Computed values

| Crystal | Symmetry | Method | Surface energy [J/m2] |
|---|---|---|---|
| B3 Si1 (110) | Imma, orthorhombic | r2SCAN | 2.04 |